DFT results

(100) In₂Ca₃As₄ surface (Pnnm), terminated by half a layer of Ca over In by r2SCAN+rVV10 => Ca surface-atom displacement along the outward normal, referenced to the slab center -0.29 Å
C15 ScAl2 (Fd-3m), (110) surface, ending in half a plane of Al over ScAl by DFT (r2SCAN) => Al surface-atom displacement along the outward normal, referenced to the slab center -0.13 Å
(001) SnBa₂Te₅ surface (Pnma), terminated by 2 Te over Sn by r2SCAN+rVV10 => Te surface-atom displacement along the outward normal, referenced to the slab center 0.00 Å
(111) ScB₄ surface (P4/mbm), terminated by half a layer of Sc over 2 B by DFT (r2SCAN) => Sc surface-atom displacement along the outward normal, referenced to the slab center -0.47 Å
RbNaLi6Si2O8 (C2/m), (001) surface, ending in Rb over 2 O by DFT (r2SCAN) => Rb surface-atom displacement along the outward normal, referenced to the slab center -0.09 Å
(110) Al₂₀Ti₂Pr surface (Fd3̄m), terminated by half a layer of TiAl over 2 Al by DFT (r2SCAN) => Ti surface-atom displacement along the outward normal, referenced to the slab center 0.00 Å, Al surface-atom displacement along the outward normal, referenced to the slab center -0.39 Å
(0001) NbC surface (P6₃/mmc), terminated by half a layer of Nb over C, Nb, C, Nb and C by DFT (r2SCAN) => Nb surface-atom displacement along the outward normal, referenced to the slab center -0.30 Å
(110) GaY surface (Cmcm), terminated by Y over Ga by DFT (r2SCAN) => Y surface-atom displacement along the outward normal, referenced to the slab center -0.34 Å
Sc6Mg3O (R-3m), (01-12) surface, ending in 2 Mg over Sc by DFT (r2SCAN) => Mg surface-atom displacement along the outward normal, referenced to the slab center -0.21 Å
(101) CoCu₂Ba₂O₂S₂ surface (I4/mmm), terminated by half a layer of O over Ba by DFT (r2SCAN) => O surface-atom displacement along the outward normal, referenced to the slab center -0.24 Å
LuNi4Au (F-43m), (110) surface, ending in half a plane of Ni over LuNi2Au by DFT (r2SCAN) => Ni surface-atom displacement along the outward normal, referenced to the slab center -0.17 Å
(100) Ga₅Cu₂Sr surface (Immm), terminated by Ga5Cu2Sr over Ga5Cu2Sr by DFT (r2SCAN) => Sr surface-atom displacement along the outward normal, referenced to the slab center 0.09 Å, Ga surface-atom displacement along the outward normal, referenced to the slab center 0.07 Å, Cu surface-atom displacement along the outward normal, referenced to the slab center -0.09 Å
(110) Pt₃Si surface (C2/m), terminated by Pt₂Si over Pt by DFT (r2SCAN) => Pt surface-atom displacement along the outward normal, referenced to the slab center -0.12 Å, Si surface-atom displacement along the outward normal, referenced to the slab center -0.09 Å
(100) CuNiLaSi₂ surface (P4/nmm), terminated by CuNiLaSi2 over CuNiLaSi2 by DFT (r2SCAN) => La surface-atom displacement along the outward normal, referenced to the slab center 0.03 Å, Ni surface-atom displacement along the outward normal, referenced to the slab center -0.05 Å, Cu surface-atom displacement along the outward normal, referenced to the slab center -0.24 Å, Si surface-atom displacement along the outward normal, referenced to the slab center -0.01 Å
(110) MoO₃ surface (Pna2₁), terminated by 2 O over Mo₂O₃ by DFT (r2SCAN) => O surface-atom displacement along the outward normal, referenced to the slab center 0.16 Å
(101̄0) Dy₂O₂CN₂ surface (P3̄m1), terminated by half a layer of CN₂ over DyO by DFT (r2SCAN) => C surface-atom displacement along the outward normal, referenced to the slab center -0.25 Å
(101̄4) SbSiSe₃ surface (R3̄), terminated by Se over Se, Sb and Si by r2SCAN+rVV10 => Se surface-atom displacement along the outward normal, referenced to the slab center -0.01 Å
(101̄1) IrCo₃Sc₂ surface (R3̄m), terminated by half a layer of Co over Sc by DFT (r2SCAN) => Co surface-atom displacement along the outward normal, referenced to the slab center -0.15 Å
(100) Ga₄CaO₇ surface (C2/c), terminated by half a layer of CaO over 2 O by DFT (r2SCAN) => Ca surface-atom displacement along the outward normal, referenced to the slab center -0.86 Å, O surface-atom displacement along the outward normal, referenced to the slab center -0.41 Å
(101) CoScP surface (Pnma), terminated by ScP over Sc by DFT (r2SCAN) => Sc surface-atom displacement along the outward normal, referenced to the slab center -0.07 Å, P surface-atom displacement along the outward normal, referenced to the slab center -0.10 Å
Cs2CeCl6 (P-3m1), (01-11) surface, ending in 2 Cl over Cl by r2SCAN+rVV10 => Cl surface-atom displacement along the outward normal, referenced to the slab center -0.02 Å
(101̄1) MgB₉N surface (R3̄m), terminated by 3 B over B by DFT (r2SCAN) => B surface-atom displacement along the outward normal, referenced to the slab center -0.26 Å
(210) SrKPO₄ surface (Pnma), terminated by O over O by DFT (r2SCAN) => O surface-atom displacement along the outward normal, referenced to the slab center -0.17 Å
(010) CoPO₃F·3H₂O surface (P1̄), terminated by H over H and F by r2SCAN+U+rVV10 => H surface-atom displacement along the outward normal, referenced to the slab center -0.14 Å